Simulation summary

1. V2SeS (P-6m2): PBE (remark: not the ground state) lattice constant a 3.567 Å, lattice constant c 5.857 Å, density 5.479 g/cm³, mean distance to the nearest neighbour 2.489 Å